First-principles data

Ruddlesden-Popper Sr2TiO4 (-0.75% (100) biaxial strain) was studied in DFT-PBEsol, where its lowest optical phonon at the zone centre (negative if imaginary) equals 115.5 cm⁻¹.
trigonal HfZr2N3 [P-3m1] was studied in PET-OMAD-S (machine-learned potential), where its lowest optical phonon at the zone centre (negative if imaginary) equals 122.6 cm⁻¹.
Within DFT-PBEsol, tetragonal MoTaW2 [P4/mmm] is found to have a lowest optical phonon at the zone centre (negative if imaginary) of 149.8 cm⁻¹.
Within DFT-PBEsol, hexagonal MoRu [P-6m2] (+0.8% (0001) biaxial strain) is found to have a lowest optical phonon at the zone centre (negative if imaginary) of 137.2 cm⁻¹.
Within PET-OMAD-S (machine-learned potential), B3NP2 [P3m1] is found to have a lowest optical phonon at the zone centre (negative if imaginary) of 133.8 cm⁻¹.
tetragonal SrSnO3 [I4/mcm] (in the SrTiO3 lattice) was studied in DFT-PBEsol, where its lowest optical phonon at the zone centre (negative if imaginary) equals -113.6 cm⁻¹, its mean electronic relative permittivity equals 4.061, its long-wavelength refractive index (mean over directions) equals 2.015 and its birefringence (extraordinary less ordinary index) equals 0.027.
cubic ZnSc2O4 [Fd-3m] was studied in MACE-MPA-0 (machine-learned potential), where its lowest optical phonon at the zone centre (negative if imaginary) equals 109.2 cm⁻¹.
trigonal Hf3Si3N8 [P31c] was studied in PET-OMAD-S (machine-learned potential), where its lowest optical phonon at the zone centre (negative if imaginary) equals 61.82 cm⁻¹.
A 2D sheet of PtS2 was studied in rSCAN, where its lowest optical phonon at the zone centre (negative if imaginary) equals 297.6 cm⁻¹.
rhombohedral HgZnTe2 [R3m] (-1.2% (0001) biaxial strain) was studied in Stillinger-Weber (force field), where its lowest optical phonon at the zone centre (negative if imaginary) equals 45.97 cm⁻¹.
A 2D sheet of SnPtSe4 (under an in-plane biaxial strain of +2%) was studied in PET-MAD-S 1.6 (machine-learned potential), where its lowest optical phonon at the zone centre (negative if imaginary) equals 77.45 cm⁻¹.
When unstrained SiC (2H, P63mc) is measured, the electronic permittivity is 6.84 (along c). Within DFT-PBE, wurtzite SiC (+1% (0001) biaxial strain) is found to have a lowest optical phonon at the zone centre (negative if imaginary) of 257.4 cm⁻¹ and a mean electronic relative permittivity of 7.121.
rhombohedral InGaPAs [R3m] was studied in DFT-PBE, where its lowest optical phonon at the zone centre (negative if imaginary) equals 55.82 cm⁻¹.
Within PET-MAD-S 1.6 (machine-learned potential), rock-salt PbSe (under uniaxial strain of +1.6% in the [110] direction) is found to have a lowest optical phonon at the zone centre (negative if imaginary) of 33.90 cm⁻¹.
L12 FePd3 [Pm-3m] was studied in EAM (force field), where its lowest optical phonon at the zone centre (negative if imaginary) equals 134.7 cm⁻¹.
Within PBE+D3(BJ), Al2SeS [P-6m2] (at 4 GPa) is found to have a lowest optical phonon at the zone centre (negative if imaginary) of 43.48 cm⁻¹ and a mean electronic relative permittivity of 7.270.
rhombohedral Zr2CSi [R-3m] was studied in DFT-PBEsol, where its lowest optical phonon at the zone centre (negative if imaginary) equals 158.2 cm⁻¹.
Within PET-OMAD-S (machine-learned potential), trigonal HgTe [P3221] is found to have a lowest optical phonon at the zone centre (negative if imaginary) of 17.48 cm⁻¹.
Ge4SSe3 [P4/mmm] was studied in DFT-PBEsol, where its lowest optical phonon at the zone centre (negative if imaginary) equals -99.29 cm⁻¹.
Within PBE+U+D3(BJ)-ATM, trigonal ScCu2AlO4 [P-3m1] is found to have a lowest optical phonon at the zone centre (negative if imaginary) of 51.24 cm⁻¹.
Within PET-MAD-S 1.6 (machine-learned potential), rhombohedral In5P4As [R3m] is found to have a lowest optical phonon at the zone centre (negative if imaginary) of 35.24 cm⁻¹.
When unstrained MgS (Fm-3m) is measured, the refractive index is 2.271 (at 589 nm, 298 K). When unstrained MgS (rock salt, Fm-3m) is measured, the electronic permittivity is 5.1. Within DFT-PBEsol, rock-salt MgS [Fm-3m] (biaxially strained by +2% in the (001) plane, cell otherwise fixed) is found to have a lowest optical phonon at the zone centre (negative if imaginary) of 199.1 cm⁻¹, a mean electronic relative permittivity of 5.538, a long-wavelength refractive index (mean over directions) of 2.353 and a birefringence (extraordinary less ordinary index) of -0.011.
Within EAM (force field), hexagonal ZrTi2 [P6/mmm] (+1.5% (0001) biaxial strain) is found to have a lowest optical phonon at the zone centre (negative if imaginary) of -58.59 cm⁻¹.
Within DFT-PBEsol, monoclinic BaSeO3 [P21/m] is found to have a lowest optical phonon at the zone centre (negative if imaginary) of 67.86 cm⁻¹, a mean electronic relative permittivity of 3.525 and a long-wavelength refractive index (mean over directions) of 1.877.